Calculated properties

HfZrCTe in P6_3mc, neutral Te vacancy, pure-element reservoirs, 32-atom supercell by r2SCAN meta-GGA -> defect formation energy 2.86 eV
In2AlP3 in P21, neutral Al vacancy, 24-atom cell, from the pure elements by HSE06 hybrid DFT (remark: doubtful: it includes the strain energy of another functional's geometry) -> defect formation energy 4.85 eV
V3Cr2Al2 (11-20) surface in R-3m, 10.5 Å slab by MACE-MPA-0 (machine-learned potential) -> surface energy 2.06 J m-2
Sr3Au4Cu2 (110) surface in C2/m, 8.3 Å slab by r2SCAN meta-GGA -> surface energy 0.83 J m-2
La8Rh5Ag in I-4 by r2SCAN+SOC -> density of states N(E) averaged over approximately EF ± 0.4 eV 0.606 states/eV per atom
ordered InP0.125As0.875 in Pm, neutral P-on-As antisite defect (site 2 of 7), periodic cell with 32 atoms by B1WC -> calculated largest energy gap near the Fermi level 0.212 eV, calculated energy of the lowest unoccupied state relative to the highest occupied state 0.212 eV
Rb2Se5 (010) surface in C2/m, 17.0 Å slab by PET-OMat-S+D3(BJ) (machine-learned potential) -> surface energy 0.39 J m-2
HfTa3C4 in Cmmm by HSE06 hybrid DFT -> density of states N(E) averaged over approximately EF ± 0.4 eV 0.246 states/eV per atom
Zr4RuRh in P4/mmm, (101) surface, 6.2 Å film by r2SCAN meta-GGA -> work function 2.91 eV
Pb2SnSSe2 (100) surface in Imm2, 8.5 Å slab by MS-PBEl -> calculated smallest direct gap 1.174 eV
SrNi2Si in Pmmn, neutral Ni vacancy, periodic cell with 32 atoms by HSE06 hybrid DFT -> density of states N(E) averaged over approximately EF ± 0.4 eV 0.337 states/eV per atom
In2SSe2, Se-site As (site 1 of 2) in a sheet, 1 in every 8 substituted by r2SCAN meta-GGA (remark: doubtful) -> E_vac − E_VBM 5.91 eV
Ca4BiTe2I in I4/mmm, Bi-site Sn, 1 in every 4 substituted by r2SCAN meta-GGA -> lattice parameter a 6.416 angstrom, c lattice constant 13.04 angstrom, ⟨dNN⟩ (dopant site, 6-fold coordination) 3.171 angstrom, per-atom volume change ΔV/V0 -0.098 %
AgCu6In in P-6m2, Cu-site Mn (site 1 of 2), 1 in every 18 substituted by r2SCAN meta-GGA -> density of states N(E) averaged over approximately EF ± 0.4 eV 0.274 states/eV per atom, DOS spin polarization near EF -8.41 %, net magnetic moment of the simulation cell (spin only) 4.335 μB, maximum site-projected spin moment 4.075 μB
BaMg6Zn4 in P-6m2 by r2SCAN meta-GGA -> mean atomic volume 21.8 Å³/atom
PtCu2 in I41/amd, (001) surface, 22.3 Å film by r2SCAN+SOC -> surface energy 1.93 J m-2